DFT results

According to MACE-MPA-0 (machine-learned potential), Cd<sub>3</sub>Pb<sub>3</sub>S<sub>5</sub>Se (P3m1, No. 156) (remark: without LO-TO splitting) has a top zone-centre optical mode of 272 cm-1.

At the optB86b-vdW level, Sr2ScReO6 (Fm-3m) (+0.75% biaxial strain in the (001) plane) shows a mean density of states in a window of roughly ±0.2 eV centred on E<sub>F</sub> of 0.435 states/eV per atom.

According to RPBE, CeAuSn (P63mc) (+2% uniaxial strain along [0001], other dimensions held) has a calculated bandgap of 0.00 eV.

According to PET-OMAD-S (machine-learned potential), Na<sub>6</sub>PBi (P-6m2, No. 187) ((0001) plane strained biaxially by +2.25%, remaining dimensions unchanged) has a strain energy of 4.558 meV atom⁻¹ and a mean biaxial stress (tension positive) of 1.143 GPa.

At the MEAM (force field) level, Fe<sub>4</sub>Co<sub>3</sub> (R3, No. 146) shows a c<sub>44</sub> of 55.15 GPa, a ν<sub>VRH</sub> of 0.365, a v<sub>L</sub> (polycrystal) of 5.927 km/s, a polycrystalline shear wave velocity of 2.732 km/s and a Debye temperature (elastic) of 405.6 K.

At the DFT-PBE level, Ag<sub>2</sub>PbGeSe<sub>4</sub> (I-4, No. 82) (+2% [110] uniaxial strain) (remark: doubtful) shows a directionally averaged hole effective mass (harmonic mean) of 0.622 m_e.

At the rev-vdW-DF2 level, HfZrTi<sub>4</sub>N<sub>6</sub> (C2, No. 5) ([001]–[010] shear strain: +1.12%) shows a mean density of states in a window of roughly ±0.4 eV centred on E<sub>F</sub> of 0.410 states/eV per atom.

At the PET-OMat-S (machine-learned potential) level, ZnAl<sub>6</sub>SiN<sub>8</sub> (Pm, No. 6) (remark: without LO-TO splitting) shows a top zone-centre optical mode of 851 cm-1.

According to DFT-r2SCAN, a freestanding sheet of Pt<sub>3</sub>Se<sub>4</sub>Te<sub>2</sub> has a mean density of states in a window of roughly ±0.2 eV centred on E<sub>F</sub> of 0.225 states/eV per atom.

According to MEAM (force field), MnCoNi<sub>6</sub> (P4/mmm, No. 123) ((001) plane strained biaxially by +4.5%, remaining dimensions unchanged) has a strain energy of 49.98 meV atom⁻¹ and a mean biaxial stress (tension positive) of 14.30 GPa.

At the MACE-MPA-0 (machine-learned potential) level, Pb3Se2Te (P-3m1) (+1.5% biaxial strain in the (0001) plane) (remark: without LO-TO splitting) shows a top zone-centre optical mode of 162 cm-1.

At the MACE-MPA-0 (machine-learned potential) level, GaY<sub>2</sub>N<sub>3</sub> (P3m1, No. 156) shows a formation energy of -1.11 eV per atom.

At the DFT-r2SCAN level, WZ indium monophosphide ([0001] axis strained by +2%, remaining dimensions unchanged) shows a wavenumber of the lowest-lying optical phonon at the Brillouin zone centre (negative if imaginary) of 56.28 cm-1.

At the DFT-PBEsol level, InGaPAs (Pm) (-1.5% biaxial strain in the (100) plane) shows a strain energy of 5.262 meV atom⁻¹ and a mean biaxial stress (tension positive) of -2.318 GPa.

At the PBE+D3(BJ) level, ordered TiSe<sub>0.75</sub>Te<sub>1.25</sub> (Pm, No. 6) shows a mean density of states in a window of roughly ±0.4 eV centred on E<sub>F</sub> of 0.466 states/eV per atom.

According to CHGNet 0.3.0 (machine-learned potential), Sr2HfTiO6 (P4/mmm) (-1% biaxial strain in the (100) plane) has a V/N of 13.1 Å³ per atom.

According to DFT-PBE, PdPtBiI (P3m1) has a mean density of states in a window of roughly ±0.2 eV centred on E<sub>F</sub> of 0.329 states/eV per atom.

At the DFT-PBEsol level, LiRh (P-6m2, No. 187) (under biaxial strain of -3% in the (0001) plane) shows a V/N of 12.4 Å³ per atom.

According to DFT (LDA), Ge<sub>2</sub>YGaTe<sub>5</sub> (R3m, No. 160) (at the lattice parameters of Ge<sub>2</sub>BiGaTe<sub>5</sub>) has a mean density of states in a window of roughly ±0.2 eV centred on E<sub>F</sub> of 0.346 states/eV per atom.

According to PET-OMat-S (machine-learned potential), Mn<sub>2</sub>IrCu (Pmmm, No. 47) (+1.2% [100] uniaxial strain) has a V/N of 12.9 Å³ per atom.

According to DFT (LDA), zinc blende beryllium monosulfide (F-43m, No. 216) (-1.5% [001] uniaxial strain) has a V/N of 13.7 Å³ per atom.

At the PET-OMAD-S (machine-learned potential) level, Cd<sub>2</sub>Zn<sub>3</sub>S<sub>4</sub>Se (R3m, No. 160) shows a formation energy of -0.70 eV per atom.

According to DFT-PBEsol, Ga<sub>3</sub>V<sub>3</sub>P<sub>8</sub> (P-6, No. 174) has a mean density of states in a window of roughly ±0.4 eV centred on E<sub>F</sub> of 0.439 states/eV per atom.

According to DFT-PBEsol, CdBe<sub>4</sub>SSe<sub>4</sub> (Imm2, No. 44) has a wavenumber of the lowest-lying optical phonon at the Brillouin zone centre (negative if imaginary) of 52.71 cm-1, a mean high-frequency relative permittivity of 6.304 and a long-wavelength index of refraction (isotropic average) of 2.511.

According to DFT-PBEsol, In3Cu5O4 (C2/m) has a mean density of states in a window of roughly ±0.4 eV centred on E<sub>F</sub> of 0.101 states/eV per atom.

At the DFT-r2SCAN level, MnFeCoNi<sub>9</sub> (Amm2, No. 38) (remark: doubtful: it includes the strain energy of another functional's geometry) shows a formation energy of -0.11 eV per atom.

According to DFT-PBE, Ti3Bi (P63/mmc) (-2% biaxial strain in the (0001) plane) has a mean density of states in a window of roughly ±0.2 eV centred on E<sub>F</sub> of 1.569 states/eV per atom, a strain energy of 9.393 meV atom⁻¹ and a mean biaxial stress (tension positive) of -4.114 GPa.

At the PET-OMat-S (machine-learned potential) level, LiAgCl<sub>2</sub> (P4/mmm, No. 123) shows a formation energy of -1.05 eV per atom.

At the PBE+D3(BJ) level, SnMgSeTe (R3m, No. 160) shows a formation energy of -0.37 eV per atom.

At the HSE06+D3(BJ) level, Ga<sub>5</sub>P<sub>2</sub>As<sub>2</sub>Sb (Imm2, No. 44) shows a calculated lowest direct band-gap energy E<sub>dir</sub> of 1.287 eV.

At the TPSS level, B4 zinc monoxide shows a calculated lowest direct band-gap energy E<sub>dir</sub> of 0.774 eV. In experiments on it, the band gap is 3.3 eV (hexagonal).

At the LAK level, CaPbHfTiO<sub>6</sub> (Pm, No. 6) (P = 12 GPa) (remark: doubtful: the cells may differ in a second way, such as a distortion that only some of them made, so their differences needn't come from the stated change) shows a directionally averaged hole effective mass (harmonic mean) of 1.591 m_e.